* Sn2Ge5Se3Te4 in Cm, +3% biaxial strain in the (100) plane: HSE06 hybrid DFT calculated energy gap 0.33 eV
* Ag5HF4 in R-3m: PET-MAD-S 1.6 (machine-learned potential) E_f -0.91 eV atom⁻¹
* Ni3Ta in Pmmn, orthorhombic, -1.5% biaxial strain in the (001) plane: WC near-Fermi-level density of states (DOS, window half-width ≈ 0.2 eV) 0.600 states/eV per atom
* In2O3 in Cmc2_1, orthorhombic, -3% biaxial strain in the (001) plane: HSE06 hybrid DFT longest O bond length in the first coordination shell 2.081 Å, out-of-plane strain ε⊥ for the (001) orientation 1.688 %